Computed values

double perovskite Cs₂InSbBr₆
functional: r2SCAN
bulk modulus K: 17 GPa

HfZrN₂ (P-6m2, No. 187), +3% (11-20) biaxial strain
functional: PBE
(11-20) out-of-plane strain: -1.485 %

CdF₂ (P4₂/mnm, No. 136), (001) biaxial strain, ε∥ = +2.4%, ε⊥ = 0
functional: PBEsol
average in-plane normal stress (+ tensile, − compressive): 3.494 GPa

Pt₂CuIn (P4/mmm, No. 123)
functional: vdW-DF-C09
electronic DOS in a window of about ±0.2 eV centered on the Fermi energy: 0.260 states/eV per atom
mean magnitude of the group velocity on the Fermi surface: 6.081 10⁵ m/s